Computed values

Task: estimate the G0W0@ωB97X-D3(BJ)//ωB97X-D3(BJ) result for gaseous SiMe3(NEt2) (name: (diethylamino)trimethylsilane) (remark: not checked against measurements).
Answer: binding energy of occupied level 15, counted from the highest, with levels of like energy grouped 20.7 eV, binding energy of occupied level 16, counted from the highest, with levels of like energy grouped 21.9 eV, binding energy of occupied level 17, counted from the highest, with levels of like energy grouped 22.6 eV, binding energy of occupied level 18, counted from the highest, with levels of like energy grouped 23.0 eV, binding energy of occupied level 19, counted from the highest, with levels of like energy grouped 24.2 eV and binding energy of occupied level 20, counted from the highest, with levels of like energy grouped 27.5 eV